Q: What does rVV10 give for monoclinic ordered Zr0.5Hf0.5Se2 [P2/m, #10]?
A: The highest zone-centre vibration of the computed cell is 227.9 cm⁻¹.

Q: What does DFT (LDA) give for tetragonal La2NiPtBi2 [P-4m2, #115]?
A: The highest zone-centre vibration of the computed cell is 164.0 cm⁻¹.

Q: What does hybrid DFT (HSE06) give for monoclinic Rb2LiAgThO4 [Cm, #8]?
A: The highest zone-centre vibration of the computed cell is 616.1 cm⁻¹.

Task: estimate the DFT-PBEsol result for hexagonal Ga4P3N [P6_3mc, #186].
Answer: highest zone-centre vibration of the computed cell 558.0 cm⁻¹ and energy of mixing from GaN and GaP in the P63mc structure 100.3 meV/atom

Task: estimate the DFT-PBEsol result for monoclinic RbCsAg2Te2 [C2/m, #12].
Answer: highest zone-centre vibration of the computed cell 150.9 cm⁻¹

Task: estimate the PBE0 result for Ba2La2NaAgS6 [Amm2].
Answer: highest zone-centre vibration of the computed cell 308.1 cm⁻¹

Task: estimate the hybrid DFT (HSE06) result for Mg2OS [I-42d].
Answer: highest zone-centre vibration of the computed cell 495.6 cm⁻¹

Task: estimate the PET-MAD-S 1.6 (machine-learned potential) result for HgAl2SnBr4 [C2/m].
Answer: highest zone-centre vibration of the computed cell 361.1 cm⁻¹